Calculated properties

| crystal | symmetry | system | functional | quadrupole coupling eQV_zz at the Os site [mm/s] | V_zz at the Os nucleus [×10²¹ V/m²] | asymmetry parameter η of the Os EFG tensor |
|---|---|---|---|---|---|---|
| cubic Ge13Os4Sm3 | Pm-3n | recoil-free γ-ray resonance absorption by osmium-189 | r2SCAN | 3.43 | 4.81 | 0.00 |
| orthorhombic B4DyOs | Pbam | recoil-free γ-ray resonance absorption by osmium-189 | r2SCAN | 4.95 | 6.95 | 0.50 |